Compound & Symmetry & Case & Method & Remark & Result & measured \\
\hline
gray As & R-3m & sheet, 3 layers & rev-vdW-DF2 & - & average nearest-neighbour interatomic distance 2.538 angstrom; thickness between the outermost atoms 8.558 angstrom; mean interlayer distance 3.607 angstrom & - \\
ordered CdS$_{0.5}$Se$_{0.5}$ & No. 156 & Bi dopant on a Se site, site fraction 1/9 & HSE06 & doubtful: the step to a band edge, which was taken from another method's bands, may not hold here & theoretical highest occupied to lowest unoccupied eigenvalue gap 0.380 eV & - \\
Bi$_{2}$SnMg & R3m & (11-20)-oriented surface, 4.8 Å thick & SevenNet-l3i5 (machine-learned potential) & - & E$_{surf}$ 0.3 J/m2 & - \\
Ba$_2$ZrSnO$_6$ & No. 225 & neutral Sn vacancy, 40-atom supercell, elemental reference states & r²SCAN & - & ΔE$_f$ 12.0 eV & - \\
HfSiO$_4$ & No. 216 & (110) surface, 11.6 Å thin film & PBE & - & CBM depth below vacuum 4.7 eV & - \\
Nd$_2$CuO$_4$ & No. 139 & (100) surface, 3.9 Å thin film & PBEsol & - & E$_{vac}$ − E$_F$ 4.1 eV & - \\
ordered CdSe$_{0.5}$Te$_{0.5}$ & No. 156 & (11$\bar{2}$0) surface, 4.4 Å thin film & r²SCAN & - & ionisation energy 6.0 eV & - \\
NbWMo & Fmm2 & (100) surface, 4.8 Å film & LDA & - & DOS within ~0.2 eV of E$_F$ 1.450 states/eV per atom & - \\
ordered Si$_{2.5}$Ge$_{0.5}$N$_4$ & No. 9 & C dopant on a N site (site 8 of 8), site fraction 1/16 & PBEsol & - & substitution energy E$_{sub}$ 3.9 eV & - \\
Ti$_2$GaAs$_3$ & No. 187 & - & LDA & - & DOS within ~0.4 eV of E$_F$ 0.582 states/eV per atom & - \\
Heusler LiNi$_2$Sn & - & (110) surface, 4.2 Å thin film & r²SCAN & doubtful & DOS within ~0.2 eV of E$_F$ 0.392 states/eV per atom & - \\
Ni4GeSi & Pmn21 & Al substituting for Si, 1 in 4 & PBEsol & - & length of lattice vector a 3.750 angstrom; b-axis length 4.977 angstrom; cell parameter along the c axis 7.134 angstrom; doped-site bond distance d$_{avg}$, averaged over the 10 nearest neighbours 2.473 angstrom; atomic volume change ΔΩ/Ω$_0$ 0.491 % & - \\
H$_2$MnO$_2$ & No. 12 & - & rev-vdW-DF2 & - & length of lattice vector a 5.723 angstrom; b-axis length 3.316 angstrom; cell parameter along the c axis 4.625 angstrom & - \\
ordered GaSe$_{0.75}$S$_{0.25}$ & No. 156 & I dopant on a Se site (site 1 of 3), site fraction 1/12 & PBE+D3(BJ) & doubtful: the moment doesn't fit the electron count, so bands are partly filled on this k-mesh & total magnetization of the cell 0.688 Bohr magnetons; largest on-site spin moment 0.034 Bohr magnetons & - \\
IrPdGe & No. 129 & neutral Ge-on-Pd antisite defect, 24 atoms per supercell & r²SCAN & - & DOS within ~0.4 eV of E$_F$ 0.475 states/eV per atom & - \\
BSb & No. 216 & (110) surface, 5.6 Å thin film & PBEsol & doubtful: it includes the strain energy of another functional's geometry & E$_{surf}$ 1.4 J/m2 & - \\
Lu$_2$YN$_3$ & No. 71 & neutral N vacancy (site 1 of 2), 30 atoms per supercell & PBE & - & average outward displacement of the defect's nearest neighbors 0.080 angstrom; largest atomic shift in the host crystal 0.099 angstrom & - \\
SnPb$_2$SiCGe$_3$ & No. 38 & (010) surface, 20.7 Å thin film & PBEsol & - & E$_{surf}$ 0.8 J/m2 & - \\
HfPt$_2$Se$_5$Te & No. 8 & - & PET-OMat-S (machine-learned potential) & doubtful: it relaxed to a cell whose proportions differ from the given one's by over 8%; without LO-TO splitting & highest-frequency Γ mode without LO–TO splitting 235 cm-1 & - \\
HfTi2Nb2C2N3 & Imm2 & - & r²SCAN & - & mean Hf–neighbor distance (6 nearest neighbors) 2.229 angstrom & - \\
Ba2TeS5 & Cmm2 & - & PBEsol & - & mean S–neighbor distance (2 nearest neighbors) 2.608 angstrom & - \\
Cu$_3$Al$_2$ & - & (001) film, thickness ≈ 10 Å, indexed as {103} in the underlying tetragonal cell, Co substituted for the outermost Al & PW91 & doubtful & DOS within ~0.2 eV of E$_F$ 0.744 states/eV per atom & - \\
VNbO$_4$ & No. 14 & - & r²SCAN & - & DOS within ~0.4 eV of E$_F$ 0.239 states/eV per atom; near-E$_F$ spin polarization 87.71 %; largest on-site spin moment 1.415 Bohr magnetons & - \\
Ag$_2$CuSn & No. 59 & (100) surface, 7.1 Å thin film & PBE & - & E$_{vac}$ − E$_F$ 4.4 eV & - \\
TaAl$_{12}$ & - & (001) film, t ≈ 8 Å, outermost Al atoms replaced with Ti & PW91 & - & E$_{vac}$ − E$_F$ 3.7 eV & - \\
tetragonal PtS & - & neutral S-on-Pt antisite defect, -0.75% biaxial strain in the (001) plane, 32-atom supercell & GFN1-xTB (tight binding) & - & theoretical highest occupied to lowest unoccupied eigenvalue gap 0.183 eV & - \\
tetragonal SrTiO$_3$ & No. 140 & - & PBEsol & - & Voigt–Reuss–Hill shear modulus 79.26 GPa; Young's modulus (Voigt–Reuss–Hill average) 207.6 GPa; elastic tensor component C$_{11}$ 318.8 GPa; elastic tensor component C$_{12}$ 92.38 GPa; elastic tensor component C$_{13}$ 119.3 GPa; elastic tensor component C$_{33}$ 341.2 GPa & SrTiO3 (Pm-3m): shear modulus = 116.8 GPa, Young's modulus = 267 GPa \\
TiSe & No. 62 & (001) surface, 12.5 Å thin film & r²SCAN & - & DOS within ~0.2 eV of E$_F$ 0.673 states/eV per atom & - \\
Mg$_{16}$ScAl$_{12}$ & No. 217 & Ag dopant on a Mg site (16-fold site), site fraction 1/16 & SCAN & - & DOS within ~0.4 eV of E$_F$ 0.360 states/eV per atom & - \\
ScAlO$_3$ & No. 161 & - & LDA & - & heat of formation -3.6 eV/atom & - \\
β-GaSe & - & - & rev-vdW-DF2 & doubtful: it includes the strain energy of another functional's geometry & heat of formation -0.6 eV/atom & GaSe (phase not stated): formation enthalpy = -146.4 kJ/mol (298 K) \\
Cr3Si-type Ti$_3$Hg & - & neutral Hg-on-Ti antisite defect, in the titanium-rich limit, using a cell of 32 atoms & r²SCAN & doubtful: it includes the strain energy of another functional's geometry & ΔE$_f$ 1.8 eV & - \\